Zr2V2C3 [C2/m] | DFT (r2SCAN) | resistivity times mean free path along worst axis 18.5 ×10⁻¹⁶ Ω m²
PtRh2Te2 [Ibam] | DFT (r2SCAN) | volume 18.8 Å³ per atom
VMnP [P-62m] | DFT (r2SCAN) | calculated band gap 0.00 eV
YMn2Al2C [P4/mmm] | DFT (r2SCAN) | colour CIELAB (L*) 75 | colour CIELAB (a*) 4 | colour CIELAB (b*) 4 | colour CIELAB (C*) 6
Rh2ZnAl [P4/mmm] | DFT (r2SCAN) | shear modulus 105 GPa | Young's modulus 270 GPa | Poisson ratio 0.28 | density 9.37 g/cm³ | hydrostatic bulk modulus 207 GPa | universal anisotropy index 0.10
Na2Ge3P3 [C2/m] | DFT (r2SCAN) | shear modulus 21.3 GPa | Young's modulus 53.0 GPa | Poisson ratio 0.24 | density 3.28 g/cm³ | hydrostatic bulk modulus 30.9 GPa | universal anisotropy index 2.0
LaRhAl5 [P4/mmm] | DFT (r2SCAN) | plasma frequency 4.86 eV | rms Fermi velocity 8.42 ×10⁵ m/s | resistivity times mean free path 17.9 ×10⁻¹⁶ Ω m² | lowest plasma frequency 3.41 eV | highest plasma frequency 5.44 eV | resistivity times mean free path along best axis 14.4 ×10⁻¹⁶ Ω m²
La5Co2Ga [I4/mcm] | DFT (r2SCAN) | net moment 0.00 μB per atom
Hf6Pt7Al16 [Fm-3m] | DFT (r2SCAN) (remark: metallic, and in good metals electrons carry most of the heat) | bulk over shear modulus 1.77 | longitudinal sound speed 5.24 km/s | transverse sound speed 2.98 km/s | mean sound speed 3.31 km/s | Debye temperature 390 K | minimum lattice thermal conductivity 0.98 W/(m K)
MgAs2Te4 [R-3m] | r2SCAN+rVV10 | shear modulus 21.1 GPa | Young's modulus 53.0 GPa | Poisson ratio 0.25 | density 5.82 g/cm³ | hydrostatic bulk modulus 32.5 GPa | universal anisotropy index 1.2
YAgAuZn [F-43m] | DFT (r2SCAN) | volume 19.4 Å³ per atom
C17H13N3OS [P21/m] | r2SCAN+rVV10 | electron density of states mass 6.2 m_e | effective density of conduction states at 300 K 3.9e+20 per cm³ | distance to the next conduction band 0.05 eV | hole mass 1.5 m_e | hole density of states mass 2.4 m_e | effective density of valence states at 300 K 9.1e+19 per cm³
TaNbMoRh [P4mm] | DFT (r2SCAN) | absorption of a small sphere in water (400 to 700 nm) 9.6 μm²/μm³ | absorption of a small sphere in water (700 to 1350 nm) 3.3 μm²/μm³
CaPd4Al3 [R-3m] | DFT (r2SCAN) | nearest neighbours (Pd–Al) 2.43 Å | nearest neighbours (Ca–Pd) 3.05 Å
NiPt3Se8 [R-3m] | hybrid DFT (HSE06) | calculated band gap with spin-orbit coupling 0.00 eV
LaSc2Ru [P4/mmm] | DFT (r2SCAN) | electrons per atom (filled shells, Ru 4d) 7.5 | band centre from the Fermi level (filled shells, Ru 4d) -2.16 eV
O3-NaScO2 | DFT (r2SCAN) | mean electron mass 1.20 electron masses
Hf4Te5S [C2/m] | r2SCAN+rVV10 | reflectance (450 nm) 40 % | reflectance (550 nm) 52 % | reflectance (633 nm) 53 % | reflectance (650 nm) 52 %
Ac2SiCl2 [P-3m1] | r2SCAN+rVV10 | mean electron mass 0.39 electron masses
K2Mn3(SO4)3(OH)2·2H2O [Cmc21] | r2SCAN+U shifted to the HSE06 gap | refractive index at long wavelengths 1.59 | electronic permittivity 2.54 | refractive index at 589 nm 1.61 | birefringence at long wavelengths 0.009 | birefringence at 589 nm 0.009 | Abbe number 70
LaRuPF [P4/nmm] | DFT (r2SCAN) | energy of formation -2.31 eV per atom
Tl5LaSe4 [C2/m] | r2SCAN+rVV10 | field gradient Vzz (La) 2.70 ×10²¹ V/m² | field gradient's asymmetry (La) 0.72 | quadrupole coupling size (La) 13.5 MHz | highest NQR line (La) 2.72 MHz
LiY(CO3)2 [C2/c] | r2SCAN shifted to the HSE06 gap | refractive index at long wavelengths 1.71 | electronic permittivity 2.92 | refractive index at 589 nm 1.73 | birefringence at long wavelengths 0.157 | birefringence at 589 nm 0.163 | Abbe number 60
EuRh3Ge7 [R-3c], Mössbauer hyperfine parameters of 151Eu | DFT (r2SCAN) | isomer shift against EuF3 (Eu) -8.0 mm/s | quadrupole coupling (Eu) 3.63 mm/s | field gradient Vzz (Eu) 2.89 ×10²¹ V/m² | field gradient's asymmetry (Eu) 0.00